Simulation summary

When a Cl atom (bonded to Al; accepting 2 H bonds from O) of intact adsorbed AlCl on hydroxylated alpha-phase Al2O3 (0001) with 15.3 × 10¹⁴ bridging OH groups per cm² (adsorbed at a surface density of 0.73 × 10¹⁴ per cm²) is calculated with r2SCAN+rVV10 (remark: partly dissociated, with a bond stretched by over 18%), the bond distance R(Cl–Al) is 2.54 Å, the shortest H-bond length H···A (accepted from O) is 1.99 Å and the vertical offset Δz from the highest non-H atom of the pre-adsorption surface is 2.5 Å.
When an O-vacancy defect with H and F added, near the a-Al2O3/a-InGaZnO4 heterointerface (2.4 angstroms inside the InGaZnO4 (amorphous) from interface 1) is calculated with r²SCAN (remark: one site in one model; not checked against measurements), the binding energy (positive if bound) relative to a free H atom and a free F atom (charge 0 before and after) is 7.80 eV.
We ran rev-vdW-DF2 on the CH3CC adsorbate on Ir(111) and found that its shortest adsorbate-to-substrate C–Ir bond distance is 1.90 Å, its length of the longest C-C bond within the adsorbed species is 1.48 Å and its C–H bond length in the adsorbate is 1.10 Å.
When Si0.5Ge0.5(100)-(2×1), one H on each dimer atom, with 3.3 H nm⁻² subsequently substituted by Cl (simulation cell with a 1.23 nm² cross-section parallel to the surface) is calculated with r2SCAN+rVV10 (remark: one random arrangement of the alloy), the number of back bonds broken in the simulation cell is 0.0.
When inward migration of H at the IrSi(011) surface with Si termination (axes b < a < c, 1.3 H atoms/nm², from its most stable site up to 2.15 Å deep to that 2.15 to 4.3 Å deep) is calculated with BEEF-vdW on rescaled rev-vdW-DF2 geometries (remark: not checked against measurements; a whole plane shifted sideways, so it may depend on the slab's size), the Ea (overall, without ZPE) is 0.34 eV.
We ran transition-state theory on r2SCAN+rVV10 on the reaction O-Mo(NtBu)2(NMe2)* → O-Mo(NtBu)(NMe2)(NH)* + Me2C=CH2 (alkene elimination; following O-H* + Mo(NtBu)2(NMe2)2 → O-Mo(NtBu)2(NMe2)* + HNMe2; the grafted Mo is bonded to one O of the surface) on hydroxylated (101) surface of α-cristobalite SiO2, 4.9 OH nm⁻², all single silanols (cell cross-section 1.63 nm² parallel to the surface) (remark: not checked against measurements; a lower path may exist) and found that its base-10 logarithm of the rate constant (s⁻¹) at 100 °C, with an intermediate as the initial state is -13.3, its base-10 logarithm of the rate constant (s⁻¹) at 200 °C, with an intermediate as the initial state is -7.5, its base-10 logarithm of the rate constant (s⁻¹) at 300 °C, with an intermediate as the initial state is -3.8 and its base-10 logarithm of the rate constant (s⁻¹) at 400 °C, with an intermediate as the initial state is -1.1.
When Ca on Hf's site in monoclinic HfO2 (P21/c) (charge -2, no free-carrier scattering, 1e20 defects/cm³, averaged over directions) is calculated with PBEsol (partly with r2SCAN force constants) + T-matrix and Boltzmann transport (remark: the same calculation in r2SCAN missed its lab check on dopants that give free carriers; the defect's scattering is probably a little low; the host's anharmonic force constants fit less well than usual), the relative decrease in lattice thermal conductivity κL at room temperature is 12 % and the additional thermal resistivity at room temperature is 10 m K/kW.
We ran rev-vdW-DF2 on the AlCl adsorbate on Ni(111) (remark: this method missed its lab check on binding energies) and found that its free energy of adsorption with harmonic vibrational contributions at 200 °C and 10 Pa is -1.78 eV, its free energy of adsorption with harmonic vibrational contributions at 300 °C and 10 Pa is -1.55 eV and its free energy of adsorption with harmonic vibrational contributions at 400 °C and 10 Pa is -1.32 eV.
When the dissociation of WH2Cl4 into WH2Cl3 and Cl in the gas phase is calculated with r2SCAN-D4//ωB97X-D3(BJ) (remark: not checked against measurements; a structure keeps a stray imaginary mode), the BDE(0 K) is 2.91 eV.
We ran rev-vdW-DF2 on Ru(dmbd)(CO)3 adsorbed on Ru(0001) precovered with 3.8 NH per nm² (1.59 nm² cell, dmbd: 2,3-dimethylbutadiene) and found that its Bader charge on the adsorbate (net) is -1.18 e, its change in work function due to adsorption is 0.03 eV and its highest adsorbate normal-mode frequency (harmonic approximation) is 3126 cm-1.
When MoCl5 adsorbed on a full inhibitor layer of (dimethylamino)trimethylsilane (bound by SiMe3(NMe2) + H* → SiC3H9* + C2H7N; 2.7 per nm²) on amorphous WO3 slab with a surface OH density of 4.1 per nm², modeling the native oxide on tungsten (cell footprint 1.46 nm²) is calculated with r2SCAN+rVV10 (remark: not checked against measurements; one patch of a glass that a learned potential made), the molecular E_ads, negative for exothermic adsorption is -0.48 eV.
We ran RPBE//rev-vdW-DF2 on the Al(CH3)3 adsorbate on the NiAl(110) slab with mixed Al–Ni termination and a pre-existing adlayer of 8.5 CO units per nm² (0.94 nm² of surface per periodic cell) (remark: the same calculation in rev-vdW-DF2 missed its lab check on clean surfaces; it may split as it lands; it binds differently on the clean surface) and found that its change in adsorbate binding energy from the clean surface (positive = weakened, negative = strengthened) is 0.13 eV.
When one extra H2O molecule (intact or dissociated into two OH groups) in amorphous In-Ga-Zn-O (In:Ga:Zn = 5:1:6) (charge 0, as two hydroxyls, with O bonded to Zn at 1.99 Å, In at 2.30 Å, In at 2.47 Å, and O bonded to Zn at 2.01 Å, Zn at 2.03 Å, In at 2.16 Å) is calculated with r²SCAN (remark: a learned potential made the glass), the harmonic frequency of the defect's highest localized mode with the host clamped is 3721 cm-1 and the average partial charge of that oxygen from Bader analysis is -1.27 e.
We ran r2SCAN with HSE06 band edges on a N interstitial (N_i) in tetragonal germania (remark: a lower state may be missing; the host's gap may be too narrow) and found that its E(0/1+) - E_VBM is 1.70 eV, its E_CBM - E(0/1+) is 2.05 eV, its E(1−/0) - E_VBM is 3.05 eV and its E_CBM - E(1−/0) is 0.71 eV.
We ran LAK on r2SCAN geometries on an O atom (bonded to 3 Ga and 1 Zn; 3.54 Å from the defect) at interstitial H (charge -1; as H on metal; nearest metals Ga at 1.7 Å, Zn at 1.7 Å, Ga at 2.5 Å, Zn at 2.7 Å and Ga at 3.0 Å) in amorphous 1:2:1 indium-gallium-zinc oxide (remark: such values missed their lab check; a learned potential made the glass; usually not the lowest form at this charge; includes a lasting rearrangement of the glass) and found that its ¹⁷O quadrupolar coupling constant C_Q is 2.59 MHz.
We ran HSE06 (partly with r2SCAN force constants) + T-matrix and Boltzmann transport on H on C's site in 3C-SiC (F-43m) (charge +1, H relaxed off the site, like an interstitial beside a vacancy, no free-carrier scattering) (remark: the same calculation in r2SCAN missed its lab check on dopants that give free carriers; the defect's scattering is probably a little low; may not be converged in the phonon mesh; rough, as it's largely extrapolated to long waves; from a small supercell, whose images affect the defect strongly) and found that its κph (T = 300 K, n_def = 1 × 10²¹ cm⁻³) is 62.8 W m⁻¹ K⁻¹.
When the gas-phase dissociative ionization e⁻ + Ta(O)H(OiPr)2 → TaO(OiPr)2⁺ + H + 2 e⁻ is calculated with r2SCAN-D4//ωB97X-D3(BJ) (remark: not checked against measurements), the thermochemical threshold at 0 K is 10.34 eV.
When the C54-TiSi2(111) slab with one Ni atom substituted at the Ti site 1.0 Å below its Si-terminated surface (lattice parameters a < b < c) is calculated with RPBE on rescaled rev-vdW-DF2 geometries (remark: the same calculation in rev-vdW-DF2 missed its lab check on pure metals; the clean surface is partly reconstructed), the ΔE_subst with ferromagnetic Ni(s) as source and Ti(s) as sink is 0.75 eV and the solute segregation energy (zero at the corresponding site 4.7 Å deep, negative where this site is more stable) is -1.16 eV.
When the reaction HfCl3* → HfCl2* + Cl* (further dissociation; following HfCl4 → HfCl3* + Cl*; the grafted Hf is bonded to three O of the surface) on anatase-TiO2 (101) surface without adsorbates (cell cross-section 1.16 nm² parallel to the surface) is calculated with transition-state theory on RPBE//r2SCAN+rVV10 (remark: not checked against measurements), the log10 of k in 1/s for the activated step at a temperature of 100 °C is 9.1, the log10 of k in 1/s for the activated step at a temperature of 200 °C is 9.8, the log10 of k in 1/s for the activated step at a temperature of 300 °C is 10.2 and the log10 of k in 1/s for the activated step at a temperature of 400 °C is 10.5.
When phosphorus-doped SiGe (F-43m) with a dopant concentration of 2.2×10²⁰ atoms/cm³ (0.926% of the germanium replaced) (periodically doped ordered alloy, neutral impurities, r2SCAN cell parameters from before doping, excluding SOC) is calculated with LAK on r2SCAN geometries (remark: not checked against measurements), the ratio of free-electron concentration to dopant concentration is 1.
When gaseous Si(O)(OSiH3)3 is calculated with ωB97M-V//ωB97X-D3(BJ), the ground-state multiplicity is 2.
We ran PBEsol on HSE06 geometries on Sn on Si's site next to a vacancy of Si in diamond cubic Si (Fd-3m) (charge 0, spin 1, about D3d symmetry) (remark: the ground state is unsure) and found that its net spin magnetization summed over all Si sites is 1.97 electrons and its net spin magnetization summed over all Sn sites is 0.03 electrons.
We ran LDA + Kubo-Greenwood on PBEsol geometries on randomly placed O atoms on N sites in dimolybdenum nitride (I4_1/amd, No. 141) (N-site fraction 36%, overall site fraction 12.0/100, no phonons, direction-averaged) (remark: not checked against measurements; may be somewhat high, as the method gives the perfect crystal a resistivity too; the perfect host distorts too; even the perfect host changes shape in PBEsol, so it may not keep this structure; a cell changed shape, which a film might not allow) and found that its residual (zero-temperature) resistivity is 38.1 μΩ cm and its residual resistivity per unit defect concentration is 3.2 μΩ cm per % of sites.
We ran LAK on r2SCAN geometries on an In atom (bonded to 5 O; to 6 O without the defect; 2.36 Å from the defect) at an O vacancy holding one H (charge -1; as H on metal; the missing O was bonded to 3 In; nearest metals In at 1.5 Å, In at 2.1 Å, In at 2.4 Å, Zn at 2.4 Å and In at 3.6 Å) in amorphous InZnO_x (In/Zn = 2/1) (remark: such values missed their lab check, which had only other elements; a learned potential made the glass; it may ionize in a larger cell; metals trap two of the electrons, and in HSE06 such forms are almost never as stable as charge +1; includes a lasting rearrangement of the glass) and found that its ¹¹⁵In nuclear quadrupole coupling constant (C_Q) is -371 MHz.
When a C atom (in C3H7Cl2Si; bonded to 2 H, C and Si) of reacted Si(nPr)Cl3 (split into C3H7Cl2Si (on Cu) and Cl (on Cu)) on clean Cu(111) (adsorbed at a surface density of 1.14 × 10¹⁴ per cm²) is calculated with r2SCAN+rVV10 (remark: other products may be lower), the bond distance R(C–H) is 1.10 Å, the carbon–carbon bond length is 1.52 Å, the bond distance R(C–Si) is 1.88 Å and the vertical offset Δz from the highest non-H atom of the pre-adsorption surface is 3.3 Å.
When *SiCl2SiCl3 → *SiCl3 + *SiCl2 on the Si-terminated (110) facet of Mo3Si is calculated with rev-vdW-DF2, the length of the breaking Si-Si bond at the TS is 2.85 Å, the abs(ν_imag) at the TS, rigid slab is 127 cm-1, the net Bader charge on the adsorbate in the activated complex is -0.65 e and the ΔZPE‡ (forward) is -0.03 eV.
When a Zn atom (bonded to 5 O; 2.22 Å from the defect) at an O vacancy holding one H (charge +1; as H on metal; the missing O was bonded to 3 Ga and 1 Zn; nearest metals Ga at 2.1 Å, Zn at 2.2 Å, Ga at 2.4 Å, Ga at 2.5 Å and Ga at 3.1 Å) in InGaZnO4 in a low-density amorphous state at 5.53 g/cm³ is calculated with r²SCAN (remark: not checked against measurements; a learned potential made the glass; the structure isn't a minimum in HSE06; without the cell's charged background, about 0.2 eV higher per unit of positive charge; with the core hole its sign may differ), the ΔEB(Zn 1s, initial state) with respect to the pristine-film Zn average is 0.19 eV and the Zn 1s BE shift (initial state only, same atom, defective minus pristine) is 0.43 eV.
We ran B2GP-PLYP-D3(BJ)//ωB97X-D3(BJ) on the gas-phase dissociative ionization e⁻ + Ni(dmap) → Ni + dmap⁺ (rearranged) + 2 e⁻ (dmap: 1-dimethylamino-2-propoxo) (remark: not checked against measurements; the double hybrid and the other functionals disagree; spin-contaminated; an electronic state is unsure) and found that its thermochemical threshold at 0 K is 7.44 eV.
When the dissociation of AlCl(OH)⁺ into AlCl and OH⁺ in the gas phase is calculated with ωB97M-V//ωB97X-D3(BJ) (remark: not checked against measurements), the ΔE_diss(0 K) is 8.73 eV.
When the gas-phase dissociative ionization e⁻ + GeH3I → GeH2I⁺ + H + 2 e⁻ is calculated with ωB97M-V//ωB97X-D3(BJ) (remark: not checked against measurements), the thermochemical threshold at 0 K is 11.09 eV.
When Ga2O3 (C2/m) (β-gallia-type structure, axes b < c < a, β = 104°, in shear on (100) along [010], other stresses relaxed) is calculated with GGA-PBEsol, the shear component of the Cauchy stress at an imposed shear strain of 1.4% is 1.34 GPa, the shear component of the Cauchy stress at an imposed shear strain of 3.5% is 3.36 GPa, the shear component of the Cauchy stress at an imposed shear strain of 7% is 6.64 GPa, the shear component of the Cauchy stress at an imposed shear strain of 10.5% is 9.77 GPa, the shear component of the Cauchy stress at an imposed shear strain of 12.2% is 11.2 GPa and the shear component of the Cauchy stress at an imposed shear strain of 14% is 12.6 GPa.
When the reaction NH2* + Si(OH)(OtBu)3 → C12H27O4Si* + NH3 (Si(OH)(OtBu)3 = tris(tert-butoxy)(hydroxy)silane) on amorphous Si3N4 with 4.3 NH2 and 4.3 NH per 100 Å² of surface (supercell area 1.16 nm², p_gas = 10 Pa) is calculated with transition-state theory on HSE06-D3(BJ)//r2SCAN+rVV10 (remark: r2SCAN+rVV10 missed its lab check on sticking probabilities; a lower path may exist; crowded by its periodic images; its edge-sharing tetrahedra may be unusually reactive; one patch of a glass that a learned potential made; the slab has a lower form; with estimated vibrations), the Arrhenius parameter Ea for the rate constant from the adsorbed state at 250 °C is 1.29 eV, the log10(k/s⁻¹) from the adsorbed state at 250 °C is -1.3, the log10(k_−1/s⁻¹) for the reverse step at 250 °C is -0.1 and the log10 of the probability of reaction per gas-surface collision at 250 °C is -6.6.